DFT results

Formula	Symmetry	Theory	Remark	Result
SiC: 4H-SiC with 2 C and 1 O added, and 1 Si removed, structure 88cb76	-	PBEsol	-	relative energy (starting structure = 0) -0.25 eV
(001) BaCaPt surface	P4/nmm	r2SCAN+rVV10	-	E_vac − E_F 2.65 eV
cation-first AlP/Ga3InAs4 interface with Ga3InAs4 under +0% strain	-	LDA	positive if it keeps its carrier in the second material	offset between the valence band maxima 0.604 eV; conduction band offset (CBO) 0.520 eV
NaLiMgS2	P3m1	r2SCAN+U ΔSCF (by force constants at a structure that a learned potential relaxed and DFT didn't)	-	FWHM of the Eu²⁺ emission band at 300 K 188 meV